We ran DFT-PBEsol on Mg6AuCu in No. 123 and found that its lattice constant a is 4.163 angstrom, its length of lattice vector c is 8.548 angstrom, its mass per unit volume is 4.555 g/cm^3 and its average nearest-neighbor distance is 2.944 angstrom.

When Co2Ni2GeSi3 in No. 6 is calculated with SevenNet-l3i5 (machine-learned potential) (remark: doubtful: it relaxed to a cell whose proportions differ from the given one's by over 8%; without LO-TO splitting), the highest phonon wavenumber at q = 0 (without LO–TO splitting) is 406 cm⁻¹.